First-principles data

crystal  system  method  remark  result
CHCHCCH* dissociation to CHCHCC* + H* at the (10-15) surface of ruthenium  -  RPBE//rev-vdW-DF2  not checked against measurements  reaction energy (each species adsorbed separately) -0.35 eV
reaction Al(C2H5)(EtCp)* → Al(C2H5)* + (EtCp)* on Al/Ir-terminated IrAl(110)  -  optB88-vdW//rev-vdW-DF2  this method puts whole depositions too far uphill  reaction energy (each species adsorbed separately) -0.09 eV
the reaction CH3C(CH)CH3* → CH3C(C)CH3* + H* on Mo(110)  -  r2SCAN+rVV10//rev-vdW-DF2  not checked against measurements  reaction energy (each species adsorbed separately) -0.50 eV
a-Al2O3 with a surface OH coverage of 7.2 per nm²  reaction [C8H17S]* + MoCl5 → Cl* + [C8H17S]MoCl4 at a full inhibitor layer of 1-octanethiol (bound by OctSH + OH* → C8H17S* + H2O; 4.5 per nm²), less one molecule per cell,, 1.11 nm² surface unit cell  HSE06-D3(BJ)//r2SCAN+rVV10  not checked against measurements; one patch of a glass that a learned potential made; the slab has a lower form  reaction energy (from the separated reactants to the separated products) -0.29 eV
OH-terminated amorphous InGaZnO4 (6.9 OH/nm²)  reaction O-H* + O-Zr(NMe2)3* → (O)2Zr(NMe2)2* + HNMe2 (later ligand exchange; following O-H* + Zr(NMe2)4 → O-Zr(NMe2)3* + HNMe2; the grafted Zr is bonded to one O and one OH of the surface), surface cell area 1.16 nm²  rev-vdW-DF2//r2SCAN+rVV10  not checked against measurements; may be largely strain; one patch of a glass that a learned potential made; other bonds change too  reaction energy (to the separated products) -0.05 eV; reaction energy (to the adsorbed products, before desorption) -0.81 eV; desorption energy of the gaseous product 0.77 eV
the reaction CH* → C* + H* on Si-terminated TaSi2(10-12)  -  RPBE//rev-vdW-DF2  not checked against measurements; the surface itself rearranges  reaction energy (each species adsorbed separately) 0.93 eV
elementary step Mo(NH3)Cl5* → Mo(NH3)Cl4* + Cl* on β-Mo2N(001) (Mo/N termination)  -  optB88-vdW//rev-vdW-DF2  this method puts whole depositions too far uphill  reaction energy (each species adsorbed separately) -2.57 eV
hydrogenated amorphous Si network (H12Si108) in which 10% of the atoms are H  reaction Si-H + H2 → Si-H + H2 of one molecule with one Si-H bond, at one 1.5 Å bond picked for a low product, with the attacked Si bonded to 1 H and 3 Si, and the leaving H to 1 Si  PBE0-D3(BJ) on r2SCAN+rVV10 geometries  the same calculation in r2SCAN+rVV10 missed its lab check on reaction energies; a learned potential made the glass; some cells of the glass have a lower form; an exchange, so it measures only a rearrangement of the glass; counted from a lower form of the glass  reaction energy (from the free gas and the empty glass, with the by-product removed to the gas, negative if favourable) 0.00 eV
OH(a) → H(a) + O(a) dissociation step on the Si-terminated (112) facet of tetragonal MoSi2  -  r2SCAN+rVV10//rev-vdW-DF2  not checked against measurements  reaction energy (each species adsorbed separately) -0.05 eV
reaction cyclo[C(CH3)N(CH3)SiN(CH3)]* → SiN(C(CH3)(NCH3))(CH3)* on Ir(111)  -  optB88-vdW//rev-vdW-DF2  not checked against measurements  reaction energy (each species adsorbed separately) -0.15 eV
elementary step CH2OH* → CHOH* + H* at the Ni/Si-terminated (111) surface of NiSi  -  optB88-vdW//rev-vdW-DF2  not checked against measurements  reaction energy (each species adsorbed separately) 0.09 eV
(110) surface of tungsten carrying 0.9 I per nm² on the terrace  etch step *WI3 + *I → WI4(g) (the W is an adatom, and takes I from the terrace), surface unit cell of 1.13 nm²  rev-vdW-DF2//r2SCAN+rVV10  not checked against measurements; the initial surface has a lower form; the open-shell product is less sure  reaction energy (to the separated products) 7.47 eV
amorphous HfO2 with 6.7 OH per nm²  reaction [C2H5S]* + HfCp(NMe2)3 → NMe2* + [C2H5S]Hf(C5H5)(NMe2)2 (HfCp(NMe2)3 = (cyclopentadienyl)tris(dimethylamido)hafnium) at a full inhibitor layer of ethanethiol (bound by EtSH + OH* → C2H5S* + H2O; 3.3 per nm²), less one molecule per cell,, 1.19 nm² cell  optB88-vdW//r2SCAN+rVV10  not checked against measurements; one patch of a glass that a learned potential made  reaction energy (from the separated reactants to the adsorbed products) -1.17 eV
splitting of adsorbed Al(CH3CH(CH3)O)(C2H5) into surface-bound Al(CH3CH(CH3)O) and C2H5 fragments on the aluminum-terminated (110) face of Al3Ti  -  rev-vdW-DF2  this method puts whole depositions too far uphill  reaction energy (each species adsorbed separately) 0.96 eV
2×1-reconstructed Ge(001), otherwise H-terminated  reaction GeH3* + H* → GeH2* + H2(g) (elimination from an adsorbed fragment; the group's H leaves with the other site's H) at the two atoms of one dimer (Ge-GeH3 and Ge-H), surface cell area 2.56 nm²  HSE06-D3(BJ)//r2SCAN+rVV10 with a ωB97M-V cluster correction  not checked against measurements; the path's product lies well above the lowest  reaction energy (to the separated products) 1.79 eV; reaction energy (to the adsorbed products, before desorption) 1.74 eV; desorption energy of the gaseous product 0.05 eV
a-Si3N4 slab terminated by NH2 (4.3 nm⁻²) and NH (4.3 nm⁻²)  reaction N-H* + Ru(tmm)(CO)3 → N-Ru(CO)3(tmm·H)* (Ru(tmm)(CO)3 = tricarbonyl(trimethylenemethane)ruthenium) at a full inhibitor layer of butanal (bound by butanal → C4H8O*; 0.9 per nm²), 1.16 nm² surface unit cell  rev-vdW-DF2//r2SCAN+rVV10  not checked against measurements; its edge-sharing tetrahedra may be unusually reactive; one patch of a glass that a learned potential made; the slab has a lower form  reaction energy (from the separated reactants to the adsorbed products) -0.17 eV